{"compound": "Ge1 Pd2 Sn1", "space_group": "Pmn2₁", "system": "-2% [100] uniaxial strain", "method": "PET-OMat-S (machine-learned potential)", "volume [Å³/atom]": 18.2}